Computed values

crystal  space group  case  method  remark  result
the reaction CH2C(O)CHCHCHC* + O* → CH2C(O)CCHCHC* + OH* on Rh(211)  -  -  r2SCAN+rVV10//rev-vdW-DF2  not checked against measurements; the slab's lower magnetic state isn't used  reaction energy (each species adsorbed separately) -0.41 eV
clean W(110) surface  -  tetrakis(tert-butoxo)hafnium adsorbed on a full inhibitor layer of acetylacetone (enol) (bound by Hacac → C5H7O2* + ½ H2; 2.7 per nm²), less one molecule per cell,, simulation cell cross-section 1.48 nm²  transition-state theory on rev-vdW-DF2//r2SCAN+rVV10  not checked against measurements; its electronic state is in doubt; with estimated vibrations  log10 of the rate constant of molecular desorption in s⁻¹ (150 °C) 11.7
amorphous multicomponent oxide with In, Ga and Zn cations in a mole ratio of 2:1:1  -  O atom (of a hydroxyl; neighbours Zn at 2.05 Å (which has 5 O), Zn at 2.11 Å (5 O), In at 2.23 Å (5 O); H at 0.976 Å; 0.98 Å from the defect) at interstitial H (charge -1; as a hydroxyl; nearest metals Zn at 2.5 Å, Zn at 2.6 Å, Ga at 2.7 Å, In at 2.8 Å and Ga at 3.0 Å)  HSE06 ΔSCF on r2SCAN geometries  a learned potential made the glass; the structure isn't a minimum in HSE06; metals trap two of the electrons, and in HSE06 such forms are almost never as stable as charge +1; includes a lasting rearrangement of the glass; without the cell's charged background, about 0.2 eV higher per unit of positive charge  core-level O 1s binding-energy shift (relative to its element's mean in the defect-free film) 0.97 eV
N dangling bond bonded to three Ga in the Al2O3/GaN(0001) interfacial region  -  1.0 Å into the GaN from interface 2, the N face, (000-1), of GaN against Al2O3, total charge +1, reaction: among the atoms of N-H + H on an anion, a step that breaks N-H, O-H, Al-O, Al-O and Al-O and forms N-H, O-Al and O-H  HISS  one path at one site in one model; a more direct path may be much lower; more than one step, with one saddle converged; not checked against measurements  energy of the transition state relative to the neutral dangling bond alone, H2 in the gas and a hole at the valence edge of GaN -2.87 eV
clean Mo(110) surface  -  reaction Hf(NMe2)4 → C8H23HfN4* + H* (by C-H scission; Hf(NMe2)4 = tetrakis(dimethylamido)hafnium) at a full inhibitor layer of butanethiol (bound by BuSH → C4H9S* + ½ H2; 5.9 per nm²), 1.54 nm² slab cell, gas phase at 10 Pa  transition-state theory on rev-vdW-DF2//r2SCAN+rVV10  not checked against measurements; from a constrained structure, not a true saddle; the inhibitors move aside, over an unknown barrier; with estimated vibrations  Arrhenius activation energy of the reaction from the adsorbed state (250 °C) 6.20 eV; log10 of the rate constant of the reaction from the adsorbed state in s⁻¹ (250 °C) -50.6; log10 of the reaction probability per collision (250 °C) -65.6
α-Al2O3  -  antimony incorporated on the aluminum sublattice (SbAl), N_defect = 1e20 cm^-3, charge state +2, free-carrier scattering omitted  r2SCAN + T-matrix and Boltzmann transport  this method missed its lab check on dopants that give free carriers; the defect's scattering is probably a little low  lattice thermal conductivity at 300 K (perpendicular to c) 28.4 W/(m K); lattice thermal conductivity at 300 K (along c) 29.1 W/(m K)
fluorite-type CoSi2  Fm-3m  ruthenium incorporated on the cobalt sublattice (RuCo)  RPBE  not checked against measurements  relaxation volume 7.1 Å³; slope of the formation energy with tensile biaxial strain in the (001) plane -57 meV/%; slope of the formation energy with tensile strain under uniaxial stress along [100] -18 meV/%
tetragonal (P4mm) BaTiO3(001) sandwiched between short-circuited Ir(001) electrodes  -  17 cation planes thick, ending in TiO2, fcc Ir strained to fit the film, abrupt single-domain model, planes counted from the interface that the polarization points away from  r2SCAN+rVV10  not checked against measurements  mean cation Bader charge in cation plane 13 2.30 e; mean cation Bader charge in cation plane 14 1.56 e; mean cation Bader charge in cation plane 15 2.28 e; mean cation Bader charge in cation plane 16 1.57 e; mean cation Bader charge in cation plane 17 2.05 e
gaseous CuC9H19N2O in the saturated vapor over solid Cu2(C9H19N2O)2 (C9H19N2O has SMILES CCOC(=NC(C)C)[N-]C(C)C)  -  molecular crystal, space group P21/c, Z = 2 in the primitive cell  PBE0-D4//rev-vdW-DF2  the same calculation in rev-vdW-DF2 missed its lab check on differences between like compounds; melting and decomposition are ignored; this method overstates metal-organics' vapor pressures, on average over tenfold; a very soft mode may overstate the entropy and pressure  mole fraction (at the temperature where the vapor pressure is 1 Torr) 1.8e-25
gaseous SnH3(NMe2)⁻  -  doublet, anion of: (dimethylamido)trihydridotin  ωB97X-D3(BJ)  the ion is at best metastable  largest H-Sn-N angle 169 degrees
C54 TiSi2(001) / 7 atomic planes of N-terminated rock-salt TiN(111) / hcp Ru(0001) junction  -  bottom → top, 3:7:9 in-plane cells, strain ε_max = 2.7%, twist between close-packed rows θ12 = 18° and θ23 = 19°, a < b < c  r²SCAN  an idealized interface  net Bader charge per area of the lower TiSi2 10.6 e/nm²; net Bader charge per area of the TiN -15.0 e/nm²; net Bader charge per area of the upper Ru 4.4 e/nm²
the gas-phase dissociative electron attachment e⁻ + Zn(NCO)2 → Zn(NCO)⁻ + NCO  -  -  PBE0-D3(BJ)//ωB97X-D3(BJ)  not checked against measurements  thermochemical threshold energy at 0 K 2.16 eV
Si2N2O  Cmc21  boron incorporated on the silicon sublattice complexed with the oxygen vacancy (BSi–VO), charge 0, spin 1/2, about C1 symmetry, nucleus: N with 3 Si at 1.72 to 1.74 Å, 1.74 Å from the atom with the most spin  r2SCAN on HSE06 geometries  in a test radical the isotropic part was over 25% off the all-electron value  isotropic ¹⁴N hyperfine coupling a 29.6 MHz; axial ¹⁴N hyperfine coupling b (A∥ = a + 2b) 4.61 MHz
α-cristobalite SiO2(101) with 4.9 single silanols per nm²  -  reaction O-SiMe2(NMe2)* + NH2 → O-SiMe(NMe2)(CH2)* + NH3 (hydrogen abstraction by a radical; following O-H* + SiMe2(NMe2)2 → O-SiMe2(NMe2)* + HNMe2; the grafted Si is bonded to one O of the surface), 1.63 nm² cell  r2SCAN+rVV10  -  N-H distance at the transition state (a bond that the reaction forms) 1.32 Å; C-H distance at the transition state (a bond that the reaction breaks) 1.28 Å; lower bound on the transition state's imaginary frequency 1342 cm-1
the reaction CH2C(CH2)CH2O* → tmm* + O* on Ru(10-11)  -  tmm: trimethylenemethane  rev-vdW-DF2  not checked against measurements  reaction energy (each species adsorbed separately) -1.08 eV
gaseous AlH2(NH2)  -  name: amidodihydridoaluminium  B2GP-PLYP-D3(BJ)//ωB97X-D3(BJ)  not checked against measurements; the ion is at best metastable  adiabatic electron affinity -0.25 eV; anion vertical detachment energy 0.42 eV
single gas-phase pair of neutral Mn and Lu atoms  -  lowest electronic state found, interaction energy divided by the bare nuclear Coulomb repulsion  scalar-relativistic r2SCAN  not checked against measurements  screening function (0.3 Å apart) 0.115; screening function (0.35 Å apart) 0.0890; screening function (0.4 Å apart) 0.0688; screening function (0.45 Å apart) 0.0535; screening function (0.5 Å apart) 0.0422; screening function (0.6 Å apart) 0.0272
amorphous HfO2 with 6.7 OH/nm²  -  dichlorobis(cyclopentadienyl)hafnium adsorbed on a full inhibitor layer of aniline (bound by aniline + OH* → C6H6N* + H2O; 4.2 per nm²), simulation cell cross-section 1.19 nm²  optB88-vdW//r2SCAN+rVV10  not checked against measurements; one patch of a glass that a learned potential made  molecular adsorption energy (negative if bound) -0.90 eV
InAs  -  interstitial lithium atom (Li_i), N_defect = 1e20 cm^-3, charge state +1, free-carrier scattering omitted  PBEsol (partly with r2SCAN force constants) + T-matrix and Boltzmann transport  the same calculation in r2SCAN missed its lab check on dopants that give free carriers; the defect's scattering is probably a little low; the host's gap nearly or wholly closes in this functional  reduction of the lattice thermal conductivity at 300 K 19 %; added thermal resistivity at 300 K 12 m K/kW
amorphous multicomponent oxide with In, Ga and Zn cations in a mole ratio of 1:1:2  -  O atom (neighbours Ga at 1.92 Å (which has 4 O), Zn at 1.97 Å (4 O), Zn at 1.99 Å (4 O), Zn at 2.05 Å (4 O); 2.48 Å from the defect) at an O vacancy (charge +2; the missing O was bonded to 1 In and 3 Zn; nearest metals Zn at 2.0 Å, Zn at 2.0 Å, Zn at 2.3 Å, In at 2.4 Å and In at 3.3 Å)  r2SCAN ΔSCF  not checked against measurements; a learned potential made the glass; includes a lasting rearrangement of the glass; without the cell's charged background, about 0.2 eV higher per unit of positive charge  core-level O 1s binding-energy shift (relative to its element's mean in the defect-free film) 0.88 eV
B-Ta2O5  C2/c  molybdenum incorporated on the tantalum sublattice (MoTa), under the most favourable growth conditions for the dopant, Δμ_Mo = -1.09 eV and Δμ_Ta = -4.25 eV relative to the elemental phases  r2SCAN with HSE06 band edges  not converged with the cell's size; not checked against measurements  formation energy with Fermi level at valence band top (charge -3) 12.50 eV
Zr-doped layered hexagonal Al0.75Sc0.25N with charge-compensating cation vacancies (Zr on 12.5%, vacancies on 4.17% of cation sites), layers held flat  -  zero pressure, one Al28Sc12Zr6N48 SQS  LDA  not checked against measurements  energy relative to the wurtzite phase 36.0 meV per formula unit
h-BN-like GaN with 16.7% La substitution on the cation sublattice, layers constrained to be planar  -  pinned to the wurtzite polymorph's (0001) surface mesh, biaxial in-plane strain of -2%, cation disorder from a single Ga40La8N48 SQS  r2SCAN+rVV10  -  effective coordination number of Ga 3.3; mean bond length of Ga 1.889 Å; effective coordination number of La 3.7; mean bond length of La 2.347 Å; effective coordination number of N 2.8; mean bond length of N 1.894 Å
cyclo[CH2CH2CH2CH2CH2CH2] adsorbed on Al-terminated γ-TiAl(110)  -  -  rev-vdW-DF2  this method missed its lab check  adsorption energy (negative if bound) -0.39 eV; formation energy (against CH4(g) and H2(g)) 3.42 eV
organosilicate glass (SiCOH) with two methyl groups to three Si (modelled as Si27C18O45H54)  -  reaction Si-CH3 + HF → Si-F + CH4 of one molecule with one Si-CH3 bond, at one 1.84 Å bond picked for a low product, with the attacked Si bonded to 3 O and 1 C, and the leaving C to 3 H and 1 Si at angles of 107°, 112° and 113° to the bond, in the product  r2SCAN+rVV10  the glass is a bond-switching model  distance from the attacked Si to the molecule's F 1.59 Å
amorphous Si4O5N2  -  reaction Si-N + H2O → Si-OH + H-N of one molecule with one Si-N bond, at one 1.84 Å bond picked for a low transition state and for a low product, with the attacked Si bonded to 3 O and 1 N, and the leaving N to 3 Si at angles of 110° and 142° to the bond  r2SCAN+rVV10  this method missed its lab check on reaction energies; a learned potential made the glass  reaction energy (from the free gas and the empty glass, negative if favourable) -2.56 eV
the reaction Mo(NH)(OH)* → Mo(OH)* + NH* on Mo/N-terminated β-Mo2N(001)  -  -  RPBE//rev-vdW-DF2  -  activation barrier from the adsorbed reactant 1.35 eV
CH3NCH2 adsorbed on Si-terminated tetragonal WSi2(112)  -  -  RPBE//rev-vdW-DF2  the same calculation in rev-vdW-DF2 missed its lab check; the surface itself rearranges  adsorption energy (negative if bound) -0.93 eV; formation energy (against CH4(g), NH3(g) and H2(g)) 2.39 eV
SiCl3N(CH3)2* → N(CH3)2* + SiCl3* over the Si-terminated (011) facet of RhSi (MnP-type structure, b < a < c)  -  -  rev-vdW-DF2  not checked against measurements  reaction energy (each species adsorbed separately) -0.72 eV
SiH3Cl adsorbate on dimerized Si0.5Ge0.5(100), 2×1 reconstruction, every dimer atom carrying exactly one H  -  non-dissociative adsorption, θ = 0.82 nm⁻²  r2SCAN+rVV10  one random arrangement of the alloy  deformation energy of the surface 0.00 eV; deformation energy of the adsorbate 0.00 eV; interaction energy of the deformed adsorbate and surface -0.27 eV; nonlocal dispersion term of the adsorption energy -0.18 eV; zero-point energy change on adsorption 0.02 eV; highest harmonic wavenumber of the adsorbate 2255 cm-1
bimolecular gas-phase abstraction step SiCl3 + TaBr5 → SiBrCl3 + TaBr4  -  -  ωB97X-D3(BJ)  -  Ta-Br distance (reacting bond in the first reactant) 2.46 Å; Ta-Br Mayer bond order (reacting bond in the first reactant) 1.15; Hirshfeld charge on the Ta in the first reactant 0.48 e
the reaction COOH* → CO* + OH* on Si-terminated Mo5Si3(110)  -  -  optB88-vdW//rev-vdW-DF2  the same calculation in rev-vdW-DF2 missed its lab check  activation barrier from the adsorbed reactant 0.39 eV